Computed values

Within LDA, Ga_Sn in ordered Mg2Si0.25Sn0.75 (space group Pm-3m, cubic) (sublattice concentration 1/6) (remark: doubtful: it includes the strain energy of another functional's geometry) is found to have a substitution energy of 0.40 eV.
Within HSE06, a neutral N interstitial in Sr3GaO (space group Pm-3m) (40-atom cell, from the pure elements) (remark: doubtful: it includes the strain energy of another functional's geometry) is found to have a formation energy of -0.03 eV.
Ni5Co4Fe4(100) (space group I4/m, tetragonal) (13.4 Å thick film) was studied in GGA-PBEsol, where its surface energy equals 2.97 J/m2.
Within r²SCAN, Kr_i⁰ in MnMg2BaSe4 (space group Cmcm, orthorhombic) (32-site supercell) is found to have a largest shift of a host atom of 1.608 Å.
CsClF (space group I4/mmm, tetragonal) was studied in LDA, where its electron effective mass equals 1.73 m_e.
Within HSE06, Ti6C5O(010) (space group C2/m, monoclinic) (9.1 Å thick film) is found to have a computed band gap of 0.00 eV.
Within GGA-PBEsol, Ti5V3Cr16 (space group P-43m) is found to have a formation energy of -0.07 eV/atom.
Within HSE06, Al4CuCo3(110) (space group P4/mmm, tetragonal) (8.0 Å thick film) is found to have a computed band gap of 0.00 eV.